First-principles data

crystal; functional; remark; energy change on adsorbing a free atom at the step's foot (negative if bound) [eV]
isolated Cr atom adsorbed at the B-type ledge of Ag(111) (triangular microfacet geometry); r2SCAN+rVV10; this method missed its lab check on metal adatoms; -2.537
stepped Pt(100) surface with a single Rh adatom at a close-packed step; PBEsol; "the same calculation in r2SCAN+rVV10 missed its lab check on metal adatoms; functionals disagree on its spin"; -5.953
single Ag adatom at a square-microfacet (A-type) step on the Ti(0001) surface; r2SCAN+rVV10; this method missed its lab check on metal adatoms; -3.618